Calculated properties

formula & case & method & remark & PL FWHM (0 K, hole capture, initial charge -1) [eV] \\
\hline
monoclinic HfO2 & Mo at the Hf position (MoHf), spin-polarized, total moment 2 μB at charge state 0 and 3 μB at charge state -1 & DFT (r2SCAN) & the host also self-traps holes; such values missed their lab check & 0.50 \\